Compound, System, Functional, Remark, "ETS − EIS, with the adsorbed reactant as initial state [eV]", "ETS(covered) − ETS(clean), both relative to the gas phase [eV]"
Rh(CH₂CHCH₂)₃* → Rh(CH₂CHCH₂)₂(CH₂CHCH)* + H* on Rh(211) precovered with 11.2 H/nm², A = 1.78 nm², rev-vdW-DF2, "this method missed its lab check on clean surfaces' barriers; only an estimate, as no saddle converged", 0.26, 1.55